Computed values

Crystal	Case	Method	Remark	Result
amorphous In-Ga-Zn-O (In:Ga:Zn = 2:3:1)	O atom (bonded to 2 Ga and 2 Zn; 3.60 Å from the defect) at interstitial H (charge -1; as H on metal; nearest metals Ga at 1.9 Å, Ga at 2.0 Å, In at 2.0 Å, Zn at 2.6 Å and In at 3.3 Å)	r2SCAN	such values missed their lab check; a learned potential made the glass; usually not the lowest form at this charge	¹⁷O C_Q 1.60 MHz; electric-field-gradient (EFG) asymmetry η 0.77
amorphous InGaZnO4 (cooled at 3 K/ps)	O atom (bonded to 1 In and 3 Zn; 2.54 Å from the defect) at an O vacancy holding two H (charge +2; as one H on metal and a hydroxyl; the missing O was bonded to 2 In and 2 Zn; nearest metals In at 2.1 Å, In at 2.1 Å, Zn at 2.2 Å, Zn at 2.5 Å and Ga at 3.4 Å)	HSE06 on r²SCAN geometries	such values missed their lab check; a learned potential made the glass	¹⁷O C_Q 2.92 MHz
amorphous Ga-Zn oxide (Ga:Zn = 1:1)	O atom (neighbours Ga at 1.82 Å (which has 4 O), Zn at 1.89 Å (3 O), Ga at 1.91 Å (4 O); 2.81 Å from the defect) at an O vacancy (charge 0; the missing O was bonded to 2 Ga and 1 Zn; nearest metals Zn at 1.4 Å, Ga at 1.7 Å, Ga at 3.0 Å, Ga at 3.1 Å and Ga at 3.4 Å)	r2SCAN	such values missed their lab check; a learned potential made the glass	¹⁷O C_Q 5.12 MHz; electric-field-gradient (EFG) asymmetry η 0.02
am-Ga$_{2}$O$_{3}$	O atom (bonded to 3 Ga; 3.70 Å from the defect) at an O vacancy holding one H (charge -1; as H on metal; the missing O was bonded to 3 Ga; nearest metals Ga at 1.7 Å, Ga at 1.9 Å, Ga at 2.1 Å, Ga at 3.1 Å and Ga at 3.3 Å)	HSE06 on r²SCAN geometries	such values missed their lab check; a learned potential made the glass; metals trap two of the electrons; includes a lasting rearrangement of the glass	¹⁷O C_Q 6.75 MHz
amorphous In-Ga-O with In:Ga = 1:5	O atom (bonded to 3 Ga; 2.46 Å from the defect) at an O vacancy (charge 0; the missing O was bonded to 3 Ga; nearest metals Ga at 1.9 Å, Ga at 2.2 Å, Ga at 2.4 Å, Ga at 2.6 Å and Ga at 3.9 Å)	r2SCAN	such values missed their lab check; a learned potential made the glass	¹⁷O C_Q 4.83 MHz; electric-field-gradient (EFG) asymmetry η 0.30
amorphous In-Ga-Zn-O (In:Ga:Zn = 1:4:1)	O atom (bonded to 1 In and 2 Ga; 3.28 Å from the defect) at an O vacancy holding one H (charge -1; as H on metal; the missing O was bonded to 3 Ga; nearest metals Ga at 1.6 Å, Ga at 1.7 Å, Ga at 2.1 Å, Ga at 3.4 Å and Ga at 3.5 Å)	LAK on r²SCAN geometries	such values missed their lab check; a learned potential made the glass; metals trap two of the electrons, and in HSE06 such forms are almost never as stable as charge +1	¹⁷O C_Q 4.96 MHz
amorphous In-Ga-Zn-O (In:Ga:Zn = 1:2:1)	O atom (bonded to 3 Ga; 1.70 Å from the defect) at interstitial H (charge -1; as a hydroxyl; nearest metals Zn at 2.5 Å, Zn at 2.5 Å, Ga at 2.6 Å, Ga at 2.6 Å and Ga at 2.9 Å)	HSE06 on r²SCAN geometries	such values missed their lab check; a learned potential made the glass; metals trap two of the electrons, and in HSE06 such forms are almost never as stable as charge +1; includes a lasting rearrangement of the glass	¹⁷O C_Q 4.85 MHz
amorphous In-Zn-O with In:Zn = 2:1	O atom (bonded to 3 In; 2.70 Å from the defect) at an O vacancy (charge +2; the missing O was bonded to 3 In; nearest metals In at 2.4 Å, In at 2.5 Å, Zn at 2.8 Å, In at 3.2 Å and In at 3.4 Å)	HSE06 on r²SCAN geometries	such values missed their lab check; a learned potential made the glass	¹⁷O C_Q 5.80 MHz
amorphous Ga-Zn-O with Ga:Zn = 1:5	O atom (bonded to 1 Ga and 2 Zn at 1.79 to 1.90 Å), undefected host, quenched structure no. 4	LAK on r²SCAN geometries	such values missed their lab check; a learned potential made the glass	¹⁷O C_Q 4.85 MHz
amorphous In-Ga-O with In:Ga = 1:1	O atom (bonded to 1 In and 2 Ga; 3.95 Å from the defect) at interstitial H (charge +1; as a hydroxyl; nearest metals In at 2.5 Å, Ga at 2.5 Å, Ga at 2.7 Å, Ga at 3.1 Å and Ga at 3.1 Å)	r2SCAN	such values missed their lab check; a learned potential made the glass; includes a lasting rearrangement of the glass	¹⁷O C_Q 5.06 MHz; electric-field-gradient (EFG) asymmetry η 0.35
amorphous Ga-Zn-O with Ga:Zn = 5:1	O atom (bonded to 3 Ga and 1 Zn; 2.83 Å from the defect) at an O vacancy with one H 2.1 Å away (charge -1; as H on metal; the missing O was bonded to 3 Ga; the metals nearest to the vacant site are Ga at 1.5 Å, Ga at 1.7 Å, Ga at 2.5 Å, Ga at 3.5 Å and Zn at 3.5 Å)	HSE06 on r²SCAN geometries	such values missed their lab check; a learned potential made the glass; metals trap two of the electrons	¹⁷O C_Q 3.51 MHz
amorphous Ga-Zn-O with Ga:Zn = 1:2	O atom (of a hydroxyl; neighbours Ga at 1.91 Å (which has 4 O), Zn at 1.96 Å (3 O), Zn at 2.18 Å (5 O); H at 1.008 Å; 1.01 Å from the defect) at an O vacancy holding two H (charge +2; as one H on metal and a hydroxyl; the missing O was bonded to 1 Ga and 3 Zn; nearest metals Zn at 1.7 Å, Zn at 2.0 Å, Zn at 2.9 Å, Ga at 3.0 Å and Zn at 3.1 Å)	HSE06 on r²SCAN geometries	such values missed their lab check; a learned potential made the glass; includes a lasting rearrangement of the glass	¹⁷O C_Q 4.55 MHz; electric-field-gradient (EFG) asymmetry η 0.68
amorphous In-Zn-O with In:Zn = 5:1	O atom (bonded to 3 In; to 4 In without the defect; 3.05 Å from the defect) at an O vacancy (charge +2; the missing O was bonded to 1 In and 2 Zn; nearest metals In at 2.2 Å, Zn at 2.3 Å, Zn at 2.5 Å, In at 3.2 Å and In at 3.7 Å)	r2SCAN	such values missed their lab check; a learned potential made the glass	¹⁷O C_Q -3.91 MHz; electric-field-gradient (EFG) asymmetry η 0.88
amorphous In-Ga-Zn-O (In:Ga:Zn = 1:3:6)	O atom (bonded to 1 In, 1 Ga and 2 Zn; 3.94 Å from the defect) at interstitial H (charge -1; as H on metal; nearest metals Zn at 1.7 Å, Zn at 1.7 Å, Zn at 3.1 Å, Zn at 3.1 Å and Zn at 3.3 Å)	LAK on r²SCAN geometries	such values missed their lab check; a learned potential made the glass; usually not the lowest form at this charge	¹⁷O C_Q 2.12 MHz
amorphous In-Ga-Zn-O (In:Ga:Zn = 3:2:1)	O atom (bonded to 1 In and 2 Ga at 1.84 to 2.06 Å), undefected host, quenched structure no. 6	LAK on r²SCAN geometries	such values missed their lab check; a learned potential made the glass	¹⁷O C_Q 5.17 MHz
amorphous In-Ga-Zn-O (In:Ga:Zn = 3:1:1)	O atom (bonded to 2 In and 1 Ga at 1.94 to 2.12 Å), undefected host, quenched structure no. 7	LAK on r²SCAN geometries	such values missed their lab check; a learned potential made the glass	¹⁷O C_Q 3.63 MHz
amorphous Ga-Zn oxide (Ga:Zn = 2:1)	O atom (bonded to 3 Ga at 1.87 to 1.94 Å), defect-free, quenched sample 7	r²SCAN with semicore states	such values missed their lab check; a learned potential made the glass	¹⁷O C_Q 5.84 MHz
amorphous In-Ga-O with In:Ga = 2:1	O atom (bonded to 2 In and 1 Ga; 2.75 Å from the defect) at interstitial H (charge -1; as a hydroxyl; nearest metals In at 2.6 Å, In at 2.6 Å, Ga at 2.8 Å, Ga at 2.9 Å and In at 2.9 Å)	HSE06 on r²SCAN geometries	such values missed their lab check; a learned potential made the glass; it may ionize in a larger cell; metals trap two of the electrons, and in HSE06 such forms are almost never as stable as charge +1; includes a lasting rearrangement of the glass	¹⁷O C_Q 5.20 MHz
amorphous In-Ga-O with In:Ga = 1:2	O atom (bonded to 1 In and 2 Ga; 2.99 Å from the defect) at an O vacancy holding one H (charge -1; as H on metal; the missing O was bonded to 1 In and 2 Ga; nearest metals Ga at 1.7 Å, Ga at 1.9 Å, In at 2.2 Å, In at 3.2 Å and Ga at 3.5 Å)	LAK on r²SCAN geometries	such values missed their lab check; a learned potential made the glass; the structure isn't a minimum in HSE06; metals trap two of the electrons, and in HSE06 such forms are almost never as stable as charge +1	¹⁷O C_Q -4.47 MHz
amorphous In-Ga-Zn-O (In:Ga:Zn = 1:3:2)	O atom (bonded to 1 Ga and 2 Zn; 3.07 Å from the defect) at interstitial H (charge +1; as a hydroxyl; nearest metals Ga at 2.3 Å, Zn at 2.4 Å, Zn at 2.4 Å, Ga at 2.7 Å and Zn at 2.7 Å)	LAK on r²SCAN geometries	such values missed their lab check; a learned potential made the glass; the sign means little, as η is near 1	¹⁷O C_Q 2.95 MHz